DFT results

α-gallium oxide, substitutional potassium impurity at the gallium site by r2SCAN with HSE06 band edges + a polaron self-interaction correction (remark: such peaks were too low in GaN) -> photoluminescence peak energy for radiative recombination of a conduction-band electron with the defect in charge state -1 0.87 eV
normal spinel magnesium aluminate, substitutional tin impurity at the magnesium site by r2SCAN with HSE06 band edges (remark: such peaks were too low in GaN) -> emission maximum assuming radiative hole capture by a center of charge +1 2.79 eV
MgZnO2 (Pmc21), Rh on Zn's site, an ordered alloy by r2SCAN with HSE06 band edges (remark: such peaks were too low in GaN) -> emission maximum assuming radiative hole capture by a center of charge 0 1.02 eV
cubic perovskite strontium titanate, substitutional vanadium impurity at the titanium site by r2SCAN with HSE06 band edges (remark: such peaks were too low in GaN; this method missed its lab check on levels) -> emission maximum assuming radiative hole capture by a center of charge 0 1.43 eV
arsenic triselenide (As<sub>2</sub>Se<sub>3</sub>) (C2/m), silver at an interstitial site by r2SCAN+rVV10 with HSE06 band edges (remark: a lower state may be missing; such peaks were too low in GaN; this method missed its lab check on levels) -> emission maximum assuming radiative hole capture by a center of charge -3 0.43 eV
rhombohedral barium titanate (R3m), substitutional ruthenium impurity at the barium site by r2SCAN with HSE06 band edges (remark: such peaks were too low in GaN) -> emission maximum assuming radiative hole capture by a center of charge +1 1.07 eV
BN (F-43m), interstitial Si by r2SCAN with HSE06 band edges (remark: a lower state may be missing; the guest may have taken a host atom's site; an unsure finite-size correction; such peaks were too low in GaN) -> photoluminescence peak energy for radiative recombination of a conduction-band electron with the defect in charge state +2 1.92 eV